First-principles data

[r2SCAN ΔSCF on r2SCAN+rVV10 geometries] TiN(111) covered by 2/3 ML O + 1/3 ML OH, both on the N sites that continue the bulk lattice, C atom (bonded to 3 H and Al; one of 3 alike) of intact adsorbed AlMe3, at a coverage of 1.08/nm² (remark: not checked against measurements; an idealized termination): initial-state part of the C 1s shift (relative to C bonded to 3 H and Al in gaseous AlMe3, after adding the adsorbate-free surface's work function) = -0.93 eV
[r2SCAN ΔSCF] β-gallia, Cl-C pair (Cl_O–C_O), charge +1, on the O site with 3 Ga at 1.84 to 1.94 Å, atom: C with 1 O at 1.61 Å and 3 Ga at 1.94 to 1.95 Å, part of the defect (remark: such values missed their lab check): initial-state C 1s binding-energy shift with respect to the C interstitial with charge +4 = -6.89 eV
[r2SCAN ΔSCF on r2SCAN+rVV10 geometries] Ru(0001) with one fcc-bound H atom per top-layer Ru atom, C atom (in C11H24N3Zr, which has no bond to the surface; bonded to H, 2 C and Zr; one of 5 alike) of reacted ZrCp(NMe2)3 (turned into C11H24N3Zr (with H from the slab, with no bond to the surface)), at a coverage of 0.99/nm² (remark: not checked against measurements; other products may be lower): initial-state part of the C 1s shift (relative to C bonded to H, 2 C and Zr in gaseous ZrCp(NMe2)3, after adding the adsorbate-free surface's work function) = 2.31 eV
[r2SCAN ΔSCF on r2SCAN+rVV10 geometries] bare Mo(110), C atom (bonded to 3 H and S) of intact adsorbed MeSO3H, coverage 0.89 per nm² (remark: not checked against measurements; at best metastable, as a reacted form is lower): initial-state part of the C 1s shift (relative to C bonded to 3 H and S in gaseous MeSO3H, after adding the adsorbate-free surface's work function) = 1.66 eV
[r2SCAN ΔSCF on r2SCAN+rVV10 geometries] a-HfO2 functionalized with OH at 6.7 groups/nm², C atom (in CHO2; bonded to H and 2 O) of reacted HCOOH (split into CHO2 (on Hf) and H (on O)), at a coverage of 0.84/nm² (remark: not checked against measurements; one small patch, and a learned potential made the glass; other products may be lower): initial-state part of the C 1s shift (relative to C bonded to H and 2 O in gaseous HCOOH) = -0.67 eV